Calculated properties

1. PbPtSr [P213, cubic]: WC density of states within about 0.4 eV of the Fermi level 0.505 states/eV per atom
2. Ga2Co3Ge [Cmmm, orthorhombic], spin-paired calculation: PBEsol density of states within about 0.4 eV of the Fermi level 0.743 states/eV per atom, energy relative to the ferromagnetic start 21.20 meV per Co atom
3. SnCdPb2Te4 [Cmme, orthorhombic]: HSE06 density of states within about 0.4 eV of the Fermi level 0.042 states/eV per atom
4. Mn2YC2 [I4/mmm, tetragonal], spin-paired calculation: r²SCAN density of states within about 0.4 eV of the Fermi level 0.829 states/eV per atom, energy relative to the ferromagnetic start 213.1 meV per Mn atom
5. FeAl2V [I-4m2, tetragonal]: r²SCAN (remark: doubtful) density of states within about 0.4 eV of the Fermi level 0.562 states/eV per atom, spin polarisation near the Fermi level -4.74 %, largest spin moment on one atom 2.160 μB
6. ScMnH5 [C2/c]: HISS (remark: doubtful: the run may have ended in a false, metastable or unconverged electronic or spin state) density of states within about 0.4 eV of the Fermi level 0.090 states/eV per atom
7. VNbHf2N4 [Cm, monoclinic]: PBEsol density of states within about 0.4 eV of the Fermi level 0.294 states/eV per atom
8. PbTi4N2 [Cmcm, orthorhombic], lattice parameters set to Ti4GeN2 values: r²SCAN density of states within about 0.4 eV of the Fermi level 0.441 states/eV per atom
9. Sc3Fe2Ru6Ni [R-3m], on the lattice of Sc3Fe2Co6Ni: PBEsol density of states within about 0.4 eV of the Fermi level 0.949 states/eV per atom, spin polarisation near the Fermi level -16.35 %, largest spin moment on one atom 1.424 μB
10. MoTaTi2C3 [P1, triclinic]: BEEF-vdW density of states within about 0.4 eV of the Fermi level 0.420 states/eV per atom
11. Ni9FeZr2 [P4/mmm, tetragonal]: HISS density of states within about 0.4 eV of the Fermi level 0.211 states/eV per atom, spin polarisation near the Fermi level -4.27 %, largest spin moment on one atom 3.639 μB
12. Pd5Ge [Cmme]: WC density of states within about 0.4 eV of the Fermi level 0.819 states/eV per atom
13. PtIrRuMo3 [Amm2, orthorhombic], uniaxial strain ∥ [001]: +2.4%: PBEsol density of states within about 0.4 eV of the Fermi level 0.788 states/eV per atom, uniaxial stress, positive in tension 7.890 GPa
14. MnCdGe [P4/nmm, tetragonal]: r²SCAN+rVV10 density of states within about 0.4 eV of the Fermi level 0.505 states/eV per atom, largest spin moment on one atom 3.656 μB
15. B5AlP5As [P3m1, trigonal]: LDA density of states within about 0.4 eV of the Fermi level 0.104 states/eV per atom
16. Fe14AlSn [Cmmm]: WC density of states within about 0.4 eV of the Fermi level 0.997 states/eV per atom, spin polarisation near the Fermi level 2.01 %, largest spin moment on one atom 2.246 μB
17. Sc4La4Ge4CN [Cmmm, orthorhombic], uniaxial strain ∥ [100]: +0.8%: PBEsol density of states within about 0.4 eV of the Fermi level 0.499 states/eV per atom, energy relative to the unstrained cell 0.731 meV/atom, uniaxial stress, positive in tension 1.451 GPa
18. Mn2NpSi2 [P4/mmm, tetragonal]: PBEsol density of states within about 0.4 eV of the Fermi level 1.653 states/eV per atom, spin polarisation near the Fermi level 3.44 %, largest spin moment on one atom 3.258 μB
19. Co2MgAsP [Fmm2, orthorhombic], ordered variant in I4mm: r²SCAN+rVV10 density of states within about 0.4 eV of the Fermi level 0.600 states/eV per atom
20. Sc4AsTeSeS [Imma], Imma order with 50% unlike pairs: AM05 density of states within about 0.4 eV of the Fermi level 0.473 states/eV per atom
21. Ni2CaSb2O4Se2 [I4/mmm, tetragonal], uniaxial strain ∥ [110]: +2.4%: OFR2 density of states within about 0.4 eV of the Fermi level 0.470 states/eV per atom
22. Au3AgPd20 [I4/mmm, tetragonal], uniaxial strain ∥ [110]: +2.4%: TM density of states within about 0.4 eV of the Fermi level 1.461 states/eV per atom
23. NiAg2GeSe4 [I-4, tetragonal], spin-paired calculation: PBEsol density of states within about 0.4 eV of the Fermi level 0.624 states/eV per atom, energy relative to the ferromagnetic start 4.25 meV per Ni atom
24. Sc6IrTeSe [P-62c]: r²SCAN density of states within about 0.4 eV of the Fermi level 0.952 states/eV per atom
25. Al2RhNiAg2 [P4mm, tetragonal], at 5 gigapascals: LDA density of states within about 0.4 eV of the Fermi level 0.610 states/eV per atom
26. ordered Ba2Zn0.5Cd0.5 [P4/nmm, tetragonal]: PBEsol density of states within about 0.4 eV of the Fermi level 1.002 states/eV per atom
27. TaNbW2Ru4Co8 [I4mm]: PBEsol density of states within about 0.4 eV of the Fermi level 0.929 states/eV per atom
28. AlV3Mn2S8 [R-3m, rhombohedral], lattice parameters set to Mn2Cr3AlS8 values: PBEsol density of states within about 0.4 eV of the Fermi level 0.573 states/eV per atom, spin polarisation near the Fermi level -75.05 %, largest spin moment on one atom 3.724 μB
29. Al7CoNb2Ti2 [Imm2, orthorhombic]: r²SCAN density of states within about 0.4 eV of the Fermi level 0.507 states/eV per atom, spin polarisation near the Fermi level -8.47 %, largest spin moment on one atom 1.580 μB
30. TiHf2VO8 [C222]: r²SCAN (remark: doubtful) density of states within about 0.4 eV of the Fermi level 0.121 states/eV per atom
31. Bi4InSe7 [P-3m1, trigonal]: LDA (remark: doubtful: the average over energy may be far from the value at the Fermi level itself, and can even change the other way) density of states within about 0.4 eV of the Fermi level 0.243 states/eV per atom
32. BaPtGe [P213], -1% biaxial strain in the (001) plane: r²SCAN density of states within about 0.4 eV of the Fermi level 0.274 states/eV per atom, energy relative to the unstrained cell 1.618 meV/atom, mean in-plane stress, positive in tension -0.910 GPa